r²SCAN+rVV10 predicts that the reaction O-H* + O-SiH2(NEt2)* → (O)2SiH2* + HNEt2 (later ligand exchange; following O-H* + SiH2(NEt2)2 → O-SiH2(NEt2)* + HNEt2; the grafted Si is bonded to one O of the surface) on OH-terminated α-Al2O3(0001) with a bridging-OH coverage of 15.3 per nm² (A = 1.37 nm² per surface cell) has a transition-state interatomic distance of the H–N bond made in the reaction of 1.50 Å, a transition-state interatomic distance of the Si–O bond made in the reaction of 2.00 Å, a transition-state interatomic distance of the O–H bond broken in the reaction of 1.10 Å, a transition-state interatomic distance of the Si–N bond broken in the reaction of 1.91 Å and a lower limit of the transition-state imaginary frequency of 226 cm⁻¹.
r²SCAN gives a sodium-for-scandium substitution in Al3Sc (Pm-3m) (remark: not checked against measurements) a Na impurity formation energy, referenced to bulk Na and bulk Sc of 2.60 eV.
HSE gives Y on Zn's site in ZnTe (F-43m) (with the pure elements as reservoirs) (remark: a hybrid suits this metal reservoir poorly; not checked against measurements) a defect formation energy at mid-gap of -0.67 eV, a thermodynamically stable charge state at EF = E_VBM + Eg/2 of 1 e, a ΔEf(q = +1) with the Fermi energy at the VBM of -1.84 eV and a ΔEf(q = -1) with the Fermi energy at the VBM of 2.42 eV.
PBE0-D3(BJ)//ωB97X-D3(BJ) predicts that gaseous AlHF2 (name: difluorohydridoaluminium) has a vertical ionization energy of 12.99 eV and an adiabatic ionisation energy of 11.77 eV.
rev-vdW-DF2 predicts that bond scission in SiCl4* yielding SiCl3* + Cl* on TiSi2(111) (Strukturbericht C54, Si-terminated, 8.8 preadsorbed Si* per nm²) (in-plane cell area 1.36 nm²) (remark: this method missed its lab check on clean surfaces' barriers; DFT didn't follow the whole path; it binds differently on the clean surface) has a change in apparent activation energy relative to the clean surface, both measured from the gas phase of 0.02 eV.
LDA + Kubo-Greenwood on PBEsol geometries predicts that randomly placed Al atoms on Ta sites in TaN (Fm-3m) (12.0 per 100 lattice sites, or 24% of the Ta sites, atoms at rest, averaged over directions) (remark: not checked against measurements; the perfect host distorts too; part may come from the host's own distortion) has a residual resistivity ρ0 of 126 uOhm cm and a specific residual resistivity of the defects ρ0/c of 10 μΩ cm per % of sites.
ωB97M-V//PBE0-D3(BJ) gives the gas-phase reaction InH3 → InH + H2 (remark: not checked against measurements) a reaction enthalpy ΔHr at T = 298 K of 19.0 kJ/mol, a Gibbs free energy of reaction at 298 K and 1 bar of -14 kJ/mol, a Gibbs free energy of reaction at 500 K and 1 bar of -36 kJ/mol and a Gibbs free energy of reaction at 700 K and 1 bar of -59 kJ/mol.
r²SCAN gives monoclinic HfO2, space group P21/c, doped with aluminum (6.25% of cation sites) and containing 1.56% compensating oxygen vacancies (coherent with the (111) plane of the polar phase at +2% biaxial strain, in its own most stable orientation, one SQS supercell (Hf30Al2O63)) (remark: not checked against measurements) a mean static dielectric constant at fixed strain of 20.1, a static permittivity normal to the film at fixed strain, with its long axis at about 55° to the film's normal, its twofold axis at about 55° to the film's normal and the normal within its obtuse angle of 18.6, an ε∞ (mean) of 4.58, a smallest principal static relative permittivity, strain-clamped of 15.9, an intermediate principal static dielectric constant at constant strain of 19.4 and a maximum principal static dielectric constant, strain-clamped of 25.1.